First-principles data

* Ca<sub>9</sub>Ge<sub>2</sub>O<sub>3</sub>Sn (P-3m1, trigonal): revTPSS (remark: doubtful: it includes the strain energy of another functional's geometry) formation energy referenced to the Pm-3m phases of Ca<sub>3</sub>SnO and Ca<sub>3</sub>GeO 2.872 meV per atom